Simulation summary

r²SCAN, from the optical spectrum predicts that Ca2NiSi in R3m has a plasma frequency of the conduction electrons of 3.81 eV.

r²SCAN+rVV10 predicts that Cs2HgGeTe4 in I-42m (remark: without LO-TO splitting) has a top zone-centre optical mode of 220 cm^-1.